Computed values

When Ta2RhZn (P4/mmm) is calculated with r²SCAN, the heat of formation is -0.2 eV/atom.
We ran r2SCAN+U on tetragonal FeSr₂Si₂O₇ (P4̄2₁m) and found that its heat of formation is -3.0 eV/atom.
When tetragonal Be₃NiO (P4̄m2) is calculated with r²SCAN, the heat of formation is -1.1 eV/atom.
When tetragonal Mo₂Ta₂C₃ (I4/mmm) is calculated with r²SCAN, the heat of formation is -0.4 eV/atom.